Calculated properties

## Nb2Co3Zn2 [R-3m]
GGA-PBEsol results
density of states within about 0.2 eV of the Fermi level: 0.502 states/eV per atom
spin polarisation near the Fermi level: 19.05 %
largest spin moment on one atom: 0.852 μB

## HfZn3Ga3 [R-3m]
HSE results
elastic constant C33: 147.4 GPa
elastic constant C44: 34.86 GPa
Poisson's ratio (Hill average): 0.245

## Sn2Ge3SeTe4 [R3m], (11-20) surface, 6.5 Å film
SCAN+rVV10 results
remark: doubtful: the cell's symmetry or starting geometry may have kept it from a lower structure
ionization potential: 5.0 eV

## In3 Ti2 [P4/m, #83]
mBEEF results
density of states within about 0.4 eV of the Fermi level: 0.611 states/eV per atom

## B1 Pt6 Sb1 Sr2 [R-3m, #166], C_B, sublattice concentration 1/4
HSE results
substitution energy: 2.0 eV

## Zr2PtSi2 [Immm], (100) surface, 7.6 Å film
GGA-PBEsol results
work function: 4.2 eV

## Co2 Mo3 Rh2 Ta1 [Fmm2, #42]
PET-OMat-S (machine-learned potential) results
shear modulus (Hill average): 89.91 GPa
Young's modulus (Hill average): 239.7 GPa
highest zone-centre vibration of the computed cell: 251.3 cm⁻¹
energy of mixing from Mo2RhCo and Ta2RhCo in the Pmmm structure: -5.658 meV/atom
Poisson's ratio (Hill average): 0.333
longitudinal speed of sound in a polycrystal: 5.558 km/s

## In2Sn3S7 [P21/m], neutral S vacancy (site 2 of 7), 48-atom cell
DD-RSH-CAM results
computed widest gap near the Fermi level: 1.303 eV
computed gap between filled and empty levels: 1.303 eV

## (010)-oriented Au1 Mg1 Sr1 surface [Pnma, #62], 8.9 Å thick layer
HSE results
remark: doubtful: it includes the strain energy of another functional's geometry
surface energy: 0.7 J/m²

## Mn2CoZn [F-43m]
GGA-PBEsol results
remark: doubtful
bulk modulus: 160 GPa

## (001)-oriented Co3 Fe2 Pt4 surface [C2/m, #12], 7.5 Å thick layer
PBEsol+DMFT results
largest lasting moment of a d shell in the paramagnet: 2.637 μB
largest instantaneous moment of a d shell: 2.843 μB

## CaFe4Al8 [I4/mmm], neutral Al vacancy (10-fold site), 26-atom cell, from the pure elements
MACE-MPA-0 (machine-learned potential) results
formation energy: 2.2 eV

## Mg3 Pd1, (11-20)-oriented film, approximately 12 Å thick
r²SCAN results
work function: 3.9 eV

## (100)-oriented Mg3 S1 Se2 surface [Immm, #71], 7.6 Å thick layer
EV93 results
electron affinity: 3.1 eV

## zinc blende indium monoarsenide, Ag_In, sublattice concentration 1/16
r²SCAN results
lattice constant a: 6.089 Å
mean distance from the doped site to its 4 nearest neighbours: 2.549 Å
change in volume per atom: -0.875 %

## Sn1 Yb2 [P63/mmc, #194], neutral Sn_Yb (11-fold site), 36-atom host supercell, Sn-rich regime
GGA-PBEsol results
formation energy: -0.3 eV

## Ge2 Ir1 La1 Mg1 [I-4m2, #119]
HSE results
computed band gap: 0.0 eV

## RhCo3Ni2 [P3m1], (11-20) surface, 3.8 Å film
r²SCAN results
surface energy: 2.4 J/m²

## SbTe [P-3m1], Li substituting for Sb (site 2 of 3), 1 in 24
vdW-DF-cx results
computed gap between filled and empty levels: 0.000 eV

## Pt4 S10 Sn1 [P-1, #2], Fe_Pt (site 2 of 2), sublattice concentration 1/8
r²SCAN results
net spin moment of the cell: 2 μB
largest spin moment on one atom: 2.163 μB

## ruthenium diselenide [C2/m, #12], free-standing 2D crystal, 2-layer slab
HSE06+D3 results
mean distance to the nearest neighbour: 2.390 Å
height between the outermost atoms: 9.331 Å
mean spacing of the layers: 6.032 Å

## Rb2PdPtO4 [Amm2]
r²SCAN results
lattice constant a: 5.982 Å
lattice constant b: 4.785 Å
lattice constant c: 12.02 Å
density: 5.180 g/cm³
mean distance to the nearest neighbour: 2.178 Å
shortest distance between two atoms: 1.957 Å

## ordered Ta3Te1.5S0.5 [Amm2, #38]
rev-vdW-DF2 results
formation energy: -0.3 eV per atom

## ordered AlAs0.4Sb0.6 [R3m, #160], neutral As_Sb (site 2 of 3), 40-site supercell
vdW-DF3-opt1 results
computed widest gap near the Fermi level: 0.614 eV
computed gap between filled and empty levels: 0.614 eV